Cu at the fcc Al Σ5 (210)[001] symmetric tilt GB, substituted for Al where the boundary is most open, one solute atom per 0.89 nm² of grain boundary by DFT (r2SCAN) (remark: this method missed its lab check) -> E_seg relative to a substitutional site in bulk Al (negative if bound) 0.40 eV
one K atom on free-standing pristine monolayer 1T-SnS2 by r²SCAN+rVV10 (remark: this method missed its lab check; may not be converged) -> ΔE_TS for atom permeation, referenced to the gas-phase atom 2.47 eV, energy at the through-sheet saddle point with respect to bulk potassium 3.39 eV
shorted MIM capacitor with a wurtzite Al0.67Sc0.33N(0001) dielectric and Rh(111) electrodes, t_FE = 8 cation layers, ordered alloy (minority-cation zigzag chains), Rh (fcc) strained to the FE, abrupt interfaces, single domain by PBEsol on r²SCAN+rVV10 geometries (remark: not checked against measurements) -> out-of-plane E-field in the film (negative if depolarizing) 0.5 MV/cm
wurtzite AlN doped with 8.33% Y on the cation sites, with the dopants aligned in continuous columns along the c axis, stress-free conditions, Al44Y4N48 computational cell, concerted polarization reversal of the whole cell via the layered hexagonal geometry by DFT (PBEsol) (remark: the same calculation in r2SCAN+rVV10 missed its lab check; real films switch at far lower fields) -> intrinsic coercive field for forward switching, from the steepest slope of the energy path 29.0 MV/cm, ideal coercive field from the steepest point of the switching energy profile, backward 29.0 MV/cm
the gas-phase dissociative ionization e⁻ + LaMe2(OH) → LaMe(OH) + CH3⁺ + 2 e⁻ by r²SCAN-D4//ωB97X-D3(BJ) (remark: not checked against measurements) -> E_th (thermochemical, 0 K) 12.53 eV
*CH3CH2CH2N(CH3)CH3 → *CH3CHCH2N(CH3)CH3 + *H on the Ni/Si-terminated NiSi(111) facet by rev-vdW-DF2 (remark: this method missed its lab check) -> activation barrier relative to the adsorbed reactant 1.25 eV, apparent activation energy relative to the gas-phase reactant -0.20 eV
TiN(111) terminated by a full O overlayer where the next N plane would sit, with one H per three O, trimethoxy(propyl)silane adsorbed, 0.93 nm² supercell by r²SCAN+rVV10 (remark: includes a surface proton's move) -> closest approach of the molecule's O to any surface H atom 1.64 Å, net Bader charge of the adsorbed molecule 0.06 e
coherent rutile TiO2/ZrO2 multilayer with periodic (101) stacking, alternating 2 and 1 cation planes, relaxed to zero stress, space group P21/c, ideal rutile axes, single-domain response at constant strain and 0 K by DFT (PBEsol) (remark: the same calculation in r2SCAN+rVV10 missed its lab check; the rutile cell can't hold a distortion that may lower it; undoped rutile TiO2 comes out much too soft) -> ε_r (E ⊥ layers, between ±1 MV/cm) 105, field-induced out-of-plane polarization at 1 MV/cm 9.24 μC/cm2, energy-storage density W at E = 1 MV/cm (E ⊥ layers) 4.53 J/cm³
O_i in a-In-Ga-Zn-O (In:Ga:Zn = 1:3:6), at a site where it rests at charge 0 as a peroxide ion, with O bonded to Ga at 1.95 Å, Zn at 2.00 Å, Zn at 2.23 Å, and O bonded to In at 2.31 Å, In at 2.36 Å, Fermi level at the conduction band minimum, against ½O2 by DD-PBE0 (remark: a learned potential made the glass; not checked against measurements, and a related check on crystals missed; one site in one model; includes a lasting rearrangement of the glass) -> formation energy of the defect in the -2 charge state -2.15 eV
a-InGaZnO4, O atom (neighbours Ga at 1.87 Å (which has 4 O), Zn at 1.93 Å (4 O), In at 2.08 Å (5 O); 2.76 Å from the defect) at an O vacancy (charge +2; the missing O was bonded to 2 In and 1 Zn; nearest metals Zn at 2.0 Å, In at 2.1 Å, In at 2.3 Å, Zn at 2.7 Å and Zn at 3.1 Å), broadening = 1 eV, energy calibrated to expt. ZnO peak by r²SCAN with a full core hole (remark: not checked against measurements; a learned potential made the glass) -> peak absorption cross section at the oxygen K edge (1st peak out of 3) 1.02 Mb, maximum cross-section σ_max of O K-edge absorption peak 2 of 3 0.94 Mb, O K-edge XANES intensity at the top of peak 3 of 3 (as a cross section) 0.51 Mb
the gas-phase ion-pair formation e⁻ + SnFBr → SnF⁺ + Br⁻ + e⁻ by r²SCAN-D4//ωB97X-D3(BJ) (remark: not checked against measurements) -> E_th (thermochemical, 0 K) 7.58 eV
tetragonal PbTiO3(001) film (space group P4mm) between two short-circuited SrO-terminated SrRuO3(001) electrodes, 17 cation planes thick, ending in TiO2, cubic perovskite SrRuO3 strained to fit the film, abrupt single-domain model, with Al in place of all the outermost cations at its top interface, polarized toward the top interface, reached by spontaneous reversal from the opposite polarity, at the interface that the polarization points away from by r²SCAN+rVV10 (remark: not checked against measurements; the film reconstructed here) -> interlayer spacing between the last cation layer of the film and the first electrode layer 2.13 Å, corrugation of the electrode plane nearest the film 0.33 Å, σ_Bader (electrode half next to the interface) 3.42 e/nm², mean Bader charge on the outermost oxygen atoms of the film -1.29 e, maximum O–cation rumpling at the film's termination (positive for O outward) 0.31 Å
non-crystalline In-Ga oxide of metal composition In:Ga = 1:1, 108 O atoms, quenched, defect-free, sample ID 1 by DFT (r2SCAN) (remark: not checked against measurements; a learned potential made the glass) -> initial-state O 1s core-level shift (CLS) from the mean binding energy of all O sites, averaged over the 8 with 3 Ga nearest neighbours 0.11 eV, O 1s XPS binding energy shift from the all-O average (initial-state approximation, mean of the 26 sites bonded to 2 In and 1 Ga) -0.27 eV, O 1s XPS binding energy shift from the all-O average (initial-state approximation, mean of the 13 sites bonded to 2 In and 2 Ga) 0.25 eV, initial-state O 1s core-level shift (CLS) from the mean binding energy of all O sites, averaged over the 5 with 3 In nearest neighbours -0.36 eV, O 1s XPS binding energy shift from the all-O average (initial-state approximation, mean of the 18 sites bonded to 3 In and 1 Ga) 0.22 eV, initial-state O 1s core-level shift (CLS) from the mean binding energy of all O sites, averaged over the 6 with 4 In nearest neighbours 0.20 eV
Ge vacancy near the interface of SiO2 on relaxed Si0.75Ge0.25(001), distance into Si0.75Ge0.25 from interface 1: 7.9 Å, first coordination shell of 1 Ge and 3 Si by HISS (remark: one site in one model; not converged with the cell's size; the same calculation in HSE06 missed its lab check) -> effective electron correlation energy, U_eff, of the defect in charge state -1 0.65 eV, effective electron correlation energy, U_eff, of the defect in charge state -2 0.46 eV
bare β-Si3N4(0001), reaction MeOH → OMe* + H* (dissociative adsorption), 1.50 nm² supercell by rev-vdW-DF2//r²SCAN+rVV10 (remark: not checked against measurements) -> E(pre-reaction complex) − E(surface) − E(gas-phase reactant) -1.55 eV, E(product) − E(separated reactants) -3.24 eV, reaction energy (from the separated reactants to the product, at the best site found) -3.71 eV
GeF(OH)2⁺ + OH + 2e⁻ channel in electron ionization of gas-phase GeF(OH)3 by B2GP-PLYP-D3(BJ)//ωB97X-D3(BJ) (remark: not checked against measurements) -> E_th (thermochemical, 0 K) 12.82 eV
a-InGaZnO (In:Ga:Zn = 3:1:1), O atom (bonded to 1 In, 1 Ga and 2 Zn; 2.74 Å from the defect) at interstitial H (charge -1; as H on metal; nearest metals In at 1.9 Å, In at 1.9 Å, Ga at 2.7 Å, Zn at 3.0 Å and Zn at 3.0 Å) by DFT (r2SCAN) (remark: such values missed their lab check; a learned potential made the glass; usually not the lowest form at this charge; includes a lasting rearrangement of the glass) -> ¹⁷O QCC (C_Q) -2.35 MHz, asymmetry parameter η of the electric field gradient tensor 0.74
TiO2 (amorphous), one H2 molecule, at the bottleneck of one simulation cell, within a ring of 5 Ti and 5 O, centered 1.11 Å from the nearest atom of the unperturbed glass, shortest contact H···O 1.98 Å by r²SCAN+rVV10 (remark: a learned potential made the glass; for the intact gas, which may also react with the glass) -> hop distance over the barrier 3.2 Å, greatest start-to-end displacement of an atom of the glass matrix in the activated hop 0.5 Å, single-hop migration barrier from the shallower site (coarser settings) 0.61 eV, single-jump E_a from the more stable side (coarser settings) 0.62 eV
gas-phase ion-pair process e⁻ + Mo(CO)(NO) → Mo(CO)⁺ + NO⁻ + e⁻ by CCSD(T)//ωB97X-D3(BJ) (remark: not checked against measurements; some of this molecule's thresholds have a large triples correction; a ground state's spin is unsure; spin-contaminated) -> E_th (thermochemical, 0 K) 9.33 eV
orthorhombic GeSe, substitutional copper impurity at the germanium site by DD-RSH-CAM -> Cu–Se nearest-neighbour bond length for charge 0 2.37 Å, Cu dopant offset from the lattice site at q = 0 0.80 Å, Cu–Se nearest-neighbour bond length for charge -1 2.37 Å, Cu dopant offset from the lattice site at q = -1 0.91 Å
yttrium-doped monoclinic ZrO2 (P21/c) with a dopant cation fraction of 6.25%, compensating oxygen vacancies at a site fraction of 1.56% and the dopants filling neighboring cation planes one by one along the polar phase's c direction, unstrained Zr30Y2O63 supercell by r²SCAN+rVV10 -> mass density 5.743 g/cm³, effective polar optical phonon frequency 345 cm⁻¹
detachment of the CCHCHCHCHCH ring from Mo(cyclo[CCHCHCHCHCH])* on Mo(321), with both the ring and Mo remaining adsorbed by harmonic transition-state theory on rev-vdW-DF2 (remark: this method missed its lab check on barriers; the barrier may be far too high, as the path may not begin at the reactant's lowest pose) -> log10 of the rate constant of the forward reaction in s⁻¹ at 200 °C -1.1, log10 of the rate constant of the forward reaction in s⁻¹ at 300 °C 1.3, log10 of the rate constant of the forward reaction in s⁻¹ at 400 °C 3.0, log10 of the site-normalized backward rate constant in s⁻¹ at unit coverages, 300 °C 3.5
C_Ta defect 1.2 Å beneath the Si-terminated (10-12) surface of TaSi2, C does not stay on-site when relaxed by RPBE on rescaled rev-vdW-DF2 geometries (remark: the same calculation in rev-vdW-DF2 missed its lab check on pure metals; metastable, as the impurity lies lower away from the site) -> energy cost of replacing one tantalum atom by carbon, relative to gaseous CH4 less 2 H2 and to solid tantalum 4.92 eV
OH-terminated amorphous HfO2 (6.7 OH nm⁻²), reaction O-H* + Ru(tmm)(CO)3 → O-Ru(CO)3(tmm·H)* (Ru(tmm)(CO)3 = tricarbonyl(trimethylenemethane)ruthenium) at a full inhibitor layer of acetylacetone (enol) (bound by Hacac + OH* → C5H7O2* + H2O; 3.3 per nm²), 1.19 nm² supercell by r²SCAN+rVV10 (remark: not checked against measurements; a higher saddle may lie on the way; a surface atom is drawn up, over an unknown barrier; an unconfirmed saddle; one patch of a glass that a learned potential made) -> saddle-point energy relative to the isolated reactants 2.50 eV, E_TS − E_IS, with the adsorbed state as initial state (IS) 3.05 eV, increase in TS energy caused by the inhibitor, relative to the uninhibited surface, each at its best site 2.21 eV
thermal ALD of Ru on Ru(0001) from RuOF4, then CH3CH2I, then H2, doses: 10 Pa for 2 s then 100 Pa for 10 s then 100 Pa for 10 s, with 5 s purges by a mean-field microkinetic model on optB88-vdW//rev-vdW-DF2 (worse than guessing on published processes) (remark: this model missed its lab check; the window has gaps) -> high-temperature end of the ALD window for a scan from 50 to 400 °C 400 °C
a-InGaZnO (In:Ga:Zn = 5:1:6), O atom (bonded to 1 In and 2 Zn; 3.63 Å from the defect) at an O vacancy holding one H (charge -1; as H on metal; the missing O was bonded to 4 In; nearest metals In at 1.7 Å, In at 2.2 Å, In at 2.3 Å, In at 2.6 Å and In at 3.7 Å) by HSE06 on r²SCAN geometries (remark: such values missed their lab check; a learned potential made the glass; it may ionize in a larger cell; metals trap two of the electrons, and in HSE06 such forms are almost never as stable as charge +1) -> ¹⁷O QCC (C_Q) 3.06 MHz
AlN (wurtzite), Be content 4.17% and Zr content 4.17% of cation sites, stress-free, Al44Be2Zr2N48 SQS supercell, one configuration by DFT (PBEsol) (remark: not checked against measurements) -> a-axis length 3.126 Å, c 4.976 Å
3C-SiC (F-43m) at a substitutional B doping level of 4.5×10²⁰/cm³ (0.926% of C sites), neutral impurities periodically arranged on sites of -43m symmetry, cell dimensions from r2SCAN for the undoped crystal by DFT (r2SCAN) (remark: not checked against measurements) -> ⟨d_NN⟩ around B 1.930 Å, off-centre displacement of boron 0.00 Å, magnetic moment per dopant atom 0.57 Bohr magnetons, mean nearest-neighbour distance at the substitution site in the pristine host 1.887 Å
Hf0.5Zr0.5O2 + 6.25 at.% Ti (cation basis), orthorhombic Pbca, antipolar, in-plane lattice fixed to the polar phase's (111) plane at -2% biaxial strain, most stable orientation of this phase, one Hf15Zr15Ti2O64 special quasirandom structure by HSE06 on r²SCAN+rVV10 geometries (remark: not checked against measurements) -> energy relative to the polar orthorhombic Pca2_1 film -17.9 meV per formula unit
bare C54 TiSi2(001) surface, reaction Hf(NMe2)4 → Hf(NMe2)3* + NMe2* (Hf(NMe2)4 = tetrakis(dimethylamido)hafnium) at a full inhibitor layer of aniline (bound by aniline → C6H6N* + H*; 4.5 per nm²), less one molecule per cell,, 1.57 nm² supercell by r²SCAN+rVV10 (remark: other bonds change too; the slab has a lower form) -> Bader net atomic charge of the reacting Ti at the saddle point 1.55 e, Bader net atomic charge of the reacting Hf at the saddle point 2.35 e, Bader net atomic charge of the reacting N at the saddle point -1.19 e
adsorbed SiBr(CH3)2 on W(110) by RPBE//rev-vdW-DF2 (remark: the same calculation in rev-vdW-DF2 missed its lab check; some starts fell apart, so it may be short-lived) -> E_form using CH4, SiH4, HBr and H2 gases as references 1.47 eV
Cu2O(100) with 5.6 bridging OH per nm² (a model of copper's native oxide), tricarbonyl(1,3-cyclohexadiene)ruthenium adsorbed, 1.43 nm² cell by HSE06-D3(BJ)//r²SCAN+rVV10 (remark: not checked against measurements) -> adsorption energy for molecular (undissociated) adsorption, negative if favourable -0.87 eV